Calculated properties

Crystal, Space group, System, Theory, Result
ordered PbSe0.625Te0.375, R-3m, "substitutional lithium on the lead site (site 2 of 4), doped with 4.17% lithium", r2SCAN, cell length a 4.423 Å; cell length c 87.62 Å; average bond length at the dopant site (6 nearest neighbors) 3.080 Å; atomic volume change ΔΩ/Ω0 -1.346 %
CdAgKSe2, P-1, "substitutional sulfur on the selenium site, 1 out of 12", HSE06, cell length a 5.934 Å; b-axis lattice constant 7.122 Å; cell length c 7.366 Å; average bond length at the dopant site (3 nearest neighbors) 2.523 Å; atomic volume change ΔΩ/Ω0 -0.646 %
HgSn4Cd3Te8, C2/m, "substitutional lead on the tin site (site 1 of 2), 1 out of 8", r2SCAN, cell length a 15.14 Å; b-axis lattice constant 8.863 Å; cell length c 7.667 Å; average bond length at the dopant site (6 nearest neighbors) 3.202 Å; atomic volume change ΔΩ/Ω0 0.575 %
Ta5Si3, Fmmm, "Pd substituting for Si (9-fold site), 1 in 12", r2SCAN, cell length a 9.242 Å; b-axis lattice constant 9.254 Å; cell length c 11.94 Å; average bond length at the dopant site (9 nearest neighbors) 2.633 Å; atomic volume change ΔΩ/Ω0 1.035 %
Ga2Se2Te, I4_1md, "substitutional chromium on the gallium site, 1 out of 16", HSE06, cell length a 7.395 Å; cell length c 10.83 Å; average bond length at the dopant site (4 nearest neighbors) 2.497 Å; atomic volume change ΔΩ/Ω0 0.300 %
In3Zn4Sr2Ge, C222, "substitutional gallium on the zinc site (site 2 of 3), 1 out of 12", r2SCAN, cell length a 6.348 Å; b-axis lattice constant 6.400 Å; cell length c 11.40 Å; average bond length at the dopant site (4 nearest neighbors) 2.747 Å; atomic volume change ΔΩ/Ω0 0.165 %
GeSi5C6, Cm, "substitutional aluminum on the silicon site (site 4 of 5), doped with 10% aluminum", r²SCAN+D3(BJ), cell length a 10.92 Å; b-axis lattice constant 3.063 Å; cell length c 9.663 Å; average bond length at the dopant site (4 nearest neighbors) 1.965 Å; atomic volume change ΔΩ/Ω0 1.317 %
WSe2, -, sheet, r2SCAN, cell length a 3.314 Å; thickness t measured between outermost atomic centres 3.323 Å
ZnNiRuSc, F-43m, "substitutional niobium on the scandium site, 1 out of 8", r2SCAN, cell length a 6.083 Å; average bond length at the dopant site (8 nearest neighbors) 2.589 Å; atomic volume change ΔΩ/Ω0 -0.235 %
B11 AgTi, -, "substitutional zirconium on the titanium site, 1 out of 16", r2SCAN, cell length a 2.913 Å; cell length c 8.174 Å; average bond length at the dopant site (12 nearest neighbors) 2.931 Å; atomic volume change ΔΩ/Ω0 1.212 %
AgSc3Mg4, P4/mmm, "substitutional cadmium on the scandium site (14-fold site), 1 out of 12", r2SCAN, cell length a 3.492 Å; cell length c 14.28 Å; average bond length at the dopant site (14 nearest neighbors) 3.263 Å; atomic volume change ΔΩ/Ω0 -0.730 %
NbMoB2, Amm2, -, r2SCAN, cell length a 3.124 Å; b-axis lattice constant 3.225 Å; cell length c 8.604 Å